r²SCAN gives Al5CuIr4 [P4/mmm] an enthalpy of formation of -0.88 eV per atom.

r²SCAN+D3(BJ) gives Hf4SSe9Ti [Cm] an enthalpy of formation of -1.52 eV per atom.

r²SCAN+D3(BJ)-ATM predicts that In2Al3P3As2 [Imm2] has an enthalpy of formation of -0.54 eV per atom.

PET-OMat-S (machine-learned potential) gives Y7Ni2Se2 [Imm2] an enthalpy of formation of -0.81 eV per atom.

DFT-LDA predicts that NbNiRh [Amm2] (remark: doubtful: it includes the strain energy of another functional's geometry) has an enthalpy of formation of -0.33 eV per atom.

optB88-vdW gives Fe3Ni5 [Cmmm] (remark: doubtful: it includes the strain energy of another functional's geometry) an enthalpy of formation of -0.05 eV per atom.

r²SCAN predicts that LuY2Fe6Co3 [R-3m] has an enthalpy of formation of -0.09 eV per atom.

MACE-MPA-0 (machine-learned potential) predicts that AlC4Ta2Zr [P1] has an enthalpy of formation of -0.43 eV per atom.

DFT-LDA predicts that Li3Ru2ZnZr6 [I4mm] (remark: doubtful: it includes the strain energy of another functional's geometry) has an enthalpy of formation of -0.09 eV per atom.

PET-OMAD-S (machine-learned potential) predicts that Cd2Pb4SSe4Te [C2] has an enthalpy of formation of -0.47 eV per atom.

HSE predicts that CdHgSe3TeZn2 [Cm] has an enthalpy of formation of -0.63 eV per atom.

PET-OMat-S (machine-learned potential) predicts that BiNa3Sb2Sr3 [P-62m] has an enthalpy of formation of -0.79 eV per atom.

r²SCAN gives Ga4SeSTe4 [Cm] an enthalpy of formation of -0.51 eV per atom.

WC gives BiCuZn [F-43m] an enthalpy of formation of 0.10 eV per atom.

SCAN+rVV10 predicts that GaInS3 [P61] (remark: doubtful: it includes the strain energy of another functional's geometry) has an enthalpy of formation of -0.80 eV per atom.

vdW-DF3-opt2 gives Pd2ScZn3 [P6/mmm] an enthalpy of formation of -0.56 eV per atom.